{"compound": "bare α-Al2O3(0001)", "system": "C atom (in C8H24N4Ta; bonded to 3 H and N; one of 8 alike) of reacted Ta(NMe2)5 (split into C8H24N4Ta (on Al and O) and C2H6N (on Al)), coverage 0.73 per nm²", "method": "PBEsol ΔSCF on r2SCAN+rVV10 geometries", "remark": "not checked against measurements; other products may be lower", "core-level C 1s binding-energy shift (relative to C bonded to 3 H and N in gaseous Ta(NMe2)5) [eV]": 0.22}
{"compound": "zinc-blende SiGe", "space_group": "F-43m", "system": "Ni on Si's site, an ordered alloy, charge -1, spin 1/2, about Cs symmetry, nucleus: Ge with 4 Si at 2.40 Å, 6.1 Å from the atom with the most spin, mean of 2 alike", "method": "DD-PBE0 on HSE06 geometries", "remark": "not the lowest state that a search found; not HSE06's ground state; the isotropic part lacks core polarization", "isotropic ⁷³Ge hyperfine coupling a [MHz]": -8.19, "axial ⁷³Ge hyperfine coupling b (A∥ = a + 2b) [MHz]": -1.40}
{"compound": "CH3OH adsorbed on the MeCp-precovered Ru(0001) surface (1.9 MeCp/nm²)", "system": "surface cell area 1.59 nm²", "method": "optB88-vdW//rev-vdW-DF2", "remark": "the same calculation in rev-vdW-DF2 missed its lab check on clean surfaces", "adsorption energy (negative if bound) [eV]": -0.64}
{"compound": "In-Ga-Zn oxide (amorphous, 1:2:1 metal atomic ratio)", "system": "O atom (bonded to 1 In, 2 Ga and 1 Zn; 2.96 Å from the defect) at an O vacancy with one H 3.3 Å away (charge -1; as H on metal; the missing O was bonded to 2 Ga and 1 Zn; the metals nearest to the vacant site are In at 1.5 Å, Ga at 1.8 Å, Zn at 2.1 Å, In at 3.2 Å and Ga at 3.3 Å)", "method": "LAK on r2SCAN geometries", "remark": "such values missed their lab check; a learned potential made the glass; metals trap two of the electrons, and in HSE06 such forms are almost never as stable as charge +1", "quadrupole coupling C_Q of ¹⁷O [MHz]": 1.45}
{"compound": "Ge(100)-(2×1), with one H on each dimer atom", "system": "etch step (*Ge)2(*GeH)GeF + HF(g) → (*Ge)2GeF2 + *GeH2 (HF breaking the Ge-Ge dimer bond), 1.28 nm² cell", "method": "RPBE//r2SCAN+rVV10", "remark": "not checked against measurements", "adsorption energy before reaction (negative if bound) [eV]": -0.22}
{"compound": "rutile GeO2", "system": "Ir atom occupying a Ge lattice site, charge +1, spin 1, about D2h symmetry, nucleus: Ge with 6 O at 1.85 to 1.92 Å, 2.94 Å from the atom with the most spin, mean of 2 alike", "method": "HSE06", "remark": "the isotropic part lacks core polarization", "principal ⁷³Ge hyperfine value (smallest in size) [MHz]": 3.24, "principal ⁷³Ge hyperfine value (middle in size) [MHz]": 3.31, "principal ⁷³Ge hyperfine value (largest in size) [MHz]": 3.44}
{"compound": "the reaction Ti(N(CH3)2)4* → Ti(N(CH3)2)3* + N(CH3)2* on Si-terminated C54-TiSi2(111) precovered with 3.9 N(CH3)2 per nm²", "system": "1.82 nm² cell", "method": "harmonic transition-state theory on RPBE//rev-vdW-DF2", "remark": "the search may have missed a lower arrangement of the layer; may be too fast, as any rise to the separated fragments isn't counted", "log10 of the reaction probability per collision from the gas (300 °C, if the layer doesn't block it)": -41.3}
{"compound": "unsaturated bond on a Si atom bonded to three O atoms, close to the interface of SiO2 on Si(001)", "system": "3.1 Å into the amorphous SiO2 from interface 1, total charge 0, reaction: Si-H + H2O → Si-OH + H2", "method": "RPBE", "remark": "one path at one site in one model; not checked against measurements", "forward barrier [eV]": 1.79, "reverse barrier [eV]": 2.26, "reaction energy (final less initial state) [eV]": -0.47}